{"formula": "NiF2(110)", "case": "reaction Ni* + F* + Ga(NMe2)3(g) → Ni(NMe2)* + GaF(NMe2)2(g) at a top Ni atom (originally bonded to 5 F), 1.20 nm² cell", "xc": "rev-vdW-DF2//r2SCAN+rVV10", "remark": "not checked against measurements", "ligand uptake energy (negative = exothermic) [eV]": 0.18}